Simulation summary

According to r2SCAN, an O atom (neighbours Ga at 1.82 Å (which has 4 O), Ga at 1.86 Å (4 O), Zn at 2.03 Å (4 O)) in amorphous Ga-Zn oxide (Ga:Zn = 5:1) (defect-free, quenched sample 8) (remark: not checked against measurements; a learned potential made the glass) has an initial-state O 1s core-level binding energy shift relative to the O average in the defect-free film of 0.10 eV.
According to r2SCAN, an O atom (bonded to 1 In and 2 Ga; 3.34 Å from the defect) at interstitial H (charge -1; as H on metal; nearest metals Ga at 1.6 Å, Ga at 2.9 Å, In at 2.9 Å, In at 3.0 Å and Ga at 3.2 Å) in amorphous InGaO_x (In/Ga = 3/1) (remark: not checked against measurements; a learned potential made the glass; usually not the lowest form at this charge; without the cell's charged background, about 0.2 eV higher per unit of positive charge; with the core hole its sign may differ) has an initial-state O 1s core-level binding energy shift relative to the O average in the defect-free film of 0.43 eV and an O 1s binding energy shift in the initial-state approximation, relative to the same atom without the defect of 0.00 eV.